Computed values

| crystal | symmetry | case | method | remark | result |
|---|---|---|---|---|---|
| VFeNiGe | No. 216 | - | SevenNet-l3i5 (machine-learned potential) | - | softest optical mode frequency at q = 0 (negative if unstable) 118.0 cm^-1 |
| InAlAsBi | No. 160 | on the lattice of InAlAsSb | SevenNet-l3i5 (machine-learned potential) | - | softest optical mode frequency at q = 0 (negative if unstable) 20.55 cm^-1 |
| GaVC2 | R3m | - | GGA-PBE | - | softest optical mode frequency at q = 0 (negative if unstable) 153.6 cm^-1 |
| Na₂TaNbO₆ | No. 148 | - | MACE-MPA-0+D3(BJ) (machine-learned potential) | - | softest optical mode frequency at q = 0 (negative if unstable) -108.7 cm^-1 |
| CsKCl₂ | No. 166 | +0.5% biaxial strain in the (0001) plane | GGA-PBEsol | - | softest optical mode frequency at q = 0 (negative if unstable) 68.54 cm^-1; average ε∞ 2.466; directionally averaged long-wavelength refractive index 1.571; optical birefringence (extraordinary minus ordinary) 0.006 |
| D022 TiAl₃ | No. 139 | - | PET-MAD-S 1.6 (machine-learned potential) | - | softest optical mode frequency at q = 0 (negative if unstable) 204.5 cm^-1 |
| wurtzite InP | - | +2% biaxial strain in the (0001) plane | PBE+D3(BJ) | - | softest optical mode frequency at q = 0 (negative if unstable) 49.11 cm^-1 |
| rock-salt ZrN | - | +3% biaxial strain in the (001) plane, other dimensions held | PET-OMAD-S (machine-learned potential) | - | softest optical mode frequency at q = 0 (negative if unstable) 425.2 cm^-1 |
| 4H-SiC | No. 186 | +1.5% biaxial strain in the (0001) plane | PET-OMat-S (machine-learned potential) | - | softest optical mode frequency at q = 0 (negative if unstable) 192.1 cm^-1 |
| WSSe | - | isolated sheet, +1.6% biaxial strain in its plane | Stillinger-Weber (force field) | - | softest optical mode frequency at q = 0 (negative if unstable) 200.9 cm^-1 |
| Fe3Si | Fm-3m | - | r2SCAN meta-GGA | doubtful | softest optical mode frequency at q = 0 (negative if unstable) 238.0 cm^-1 |
| NbVN2 | Pmm2 | - | SevenNet-l3i5 (machine-learned potential) | - | softest optical mode frequency at q = 0 (negative if unstable) -108.6 cm^-1 |
| FeSi-type RuSi | - | - | PET-OMAD-S (machine-learned potential) | - | softest optical mode frequency at q = 0 (negative if unstable) 138.1 cm^-1 |
| C15 SrPd₂ | - | on the lattice of SrRh2 | r2SCAN meta-GGA | - | softest optical mode frequency at q = 0 (negative if unstable) 81.86 cm^-1 |
| CdZnTe2 | P3m1 | - | GGA-PBEsol | - | softest optical mode frequency at q = 0 (negative if unstable) 30.80 cm^-1 |
| PbSnSe2 | R-3m | - | LAK | - | softest optical mode frequency at q = 0 (negative if unstable) -80.85 cm^-1 |
| AgAuBi₂ | No. 71 | - | GGA-PBE | - | softest optical mode frequency at q = 0 (negative if unstable) 23.86 cm^-1 |
| YSc₂AlN₄ | No. 119 | - | PET-MAD-S 1.6 (machine-learned potential) | - | softest optical mode frequency at q = 0 (negative if unstable) -225.2 cm^-1 |
| TaNbW₂ | No. 47 | - | PET-MAD-S 1.6 (machine-learned potential) | - | softest optical mode frequency at q = 0 (negative if unstable) 126.6 cm^-1 |
| orthorhombic GeS | No. 62 | +3.6% biaxial strain in the (100) plane | rev-vdW-DF2 | - | softest optical mode frequency at q = 0 (negative if unstable) 50.83 cm^-1 |
| ZnSO₄ | No. 216 | at 3 GPa | PET-OMat-S (machine-learned potential) | - | softest optical mode frequency at q = 0 (negative if unstable) -153.8 cm^-1 |
| MnPdAgIn | No. 216 | - | MACE-MPA-0 (machine-learned potential) | - | softest optical mode frequency at q = 0 (negative if unstable) 100.2 cm^-1 |
| InAlP₂ | No. 115 | -2% uniaxial strain along [001] | GFN1-xTB (tight binding) | - | softest optical mode frequency at q = 0 (negative if unstable) 66.26 cm^-1 |
| TiTaW₂ | No. 123 | - | EAM (force field) | - | softest optical mode frequency at q = 0 (negative if unstable) 101.0 cm^-1 |